Simulation summary

formula & case & functional & remark & result \\
\hline
(110)-oriented silicon with hydrogen surface termination outside the reaction site & band of the antisymmetric stretch of H bonded to two Si (one mode per cell) at the reacting site after the step SiH3* → SiH* + H2(g) (at two bonded surface atoms (Ge-SiH3 and Ge-H)), cell covering 1.3 square nanometres & rev-vdW-DF2 & not checked against measurements; the product may have lower forms & IR intensity per cell from the dynamic dipole normal to the surface 60 km/mol \\
a free-standing (100) film of 8 cation layers cut from tetragonal (P42/nmc) Hf0.5Zr0.5O2 & indexed on a 3.6 × 3.6 × 5.2 Å cell, Hf and Zr in alternate planes, at -3% biaxial strain, bare & HSE06 on r²SCAN+rVV10 geometries & not checked against measurements; the film left that phase as it relaxed, and what it became depends on the search & (E$_{slab}$ − N·E$_{bulk}$)/(2A), with E$_{bulk}$ at the same strain as the slab 1.229 J/m²; total energy referenced to the zero-strain bulk monoclinic phase (space group P21/c) 480.1 meV per cation; size of the vacuum-level shift from one face to the other 0.19 eV \\
BH$_3$* + F* → BH$_2$* + HF* over Mo(110) at an F precoverage of 10.7 per nm² & 1.12 nm² of surface per periodic cell & harmonic transition-state theory on optB88-vdW//rev-vdW-DF2 & the same calculation in rev-vdW-DF2 missed its lab check on clean surfaces' barriers; the layer rearranges into a higher form than its reference, and a lower one may exist; the layer has a lower arrangement that the search missed & log10 of the forward rate constant in site⁻¹ s⁻¹ at 200 °C and unit coverages -5.0; log10 of the forward rate constant in site⁻¹ s⁻¹ at 300 °C and unit coverages -1.8; log10 of the forward rate constant in site⁻¹ s⁻¹ at 400 °C and unit coverages 0.5 \\
the reaction CCCCC* → CCCC* + C* on Ru/Si-terminated CsCl-type RuSi(110) & - & harmonic transition-state theory on RPBE//rev-vdW-DF2 & the surface itself rearranges & common logarithm of the rate constant of the back reaction in s⁻¹ per site, at 300 °C and unit coverages 1.6 \\
rutile TiO2 with 2 Al for Ti and 1 O vacancy in 8 formula units & lowest arrangement found, (100) film clamped to the lattice of RuO2, space group Cm, the ideal rutile cell's axes, single domain at 0 K and fixed strain & LDA & the same calculation in r2SCAN+rVV10 missed its lab check; functionals give different space groups; the cell is polar, so this may be a frozen ferroelectric's response; undoped rutile TiO2 comes out much too soft & lowest eigenvalue of ε(0) 30.8; intermediate principal static relative permittivity 33.0; static dielectric constant κ along the highest-permittivity principal axis 76.2 \\
Hf$_{0.5}$Zr$_{0.5}$O$_2$ in the polar orthorhombic Pca2_1 structure with La replacing 3.12% and Y replacing 3.12% of the cations, charge-balanced by vacancies on 1.56% of the O sites & σ = 0, Hf$_{15}$Zr$_{15}$LaYO$_{63}$ SQS (one configuration), homogeneous P reversal through Pbcm, O anions traversing the metal planes & HSE06 on r²SCAN+rVV10 geometries & - & calculated bandgap (at the transition state) 4.90 eV \\
Y,Ti-codoped t-Hf$_{0.5}$Zr$_{0.5}$O$_2$ (P42/nmc) with 6.25% Y and 3.12% Ti on the cation sublattice and 1.56% of O sites vacant for charge compensation & unstressed, disorder represented by a single Zr$_{15}$Hf$_{14}$Y$_2$TiO$_{63}$ quasirandom cell & r²SCAN+rVV10 & - & average Bader charge of Y 2.27 e; average Bader charge of Hf 2.74 e; average Bader charge of Zr 2.69 e; average Bader charge of Ti 2.32 e; average Bader charge of O -1.36 e \\
gas-phase electron-impact dissociative ionization BeI$_2$ + e⁻ → I⁺ + BeI + 2e⁻ & - & CCSD(T)//ωB97X-D3(BJ) & not checked against measurements & thermodynamic threshold (T = 0 K) 14.22 eV \\